Simulation summary

We ran r2SCAN meta-GGA on NiPd (R-3m) (remark: doubtful) and found that its spin polarization around the Fermi energy is -46.33 %.

We ran DFT (PBEsol) on CuAu-ordered Ga2AsP (-1.5% biaxial strain parallel to (001)) and found that its ε⊥ (normal to the (001) plane) is 1.328 %.

When AgTaO3 (R-3c) ([0001] axis strained uniaxially by +1.5%) is calculated with DFT-LDA, the hole effective mass mh* harmonically averaged over directions is 1.480 mₑ, the E(ε) − E(0) is 1.262 meV/atom and the uniaxial stress (tension positive) is 2.420 GPa.

We ran optB88-vdW on GaIn3O6 (Pm) (remark: doubtful) and found that its hole effective mass mh* harmonically averaged over directions is 2.034 mₑ.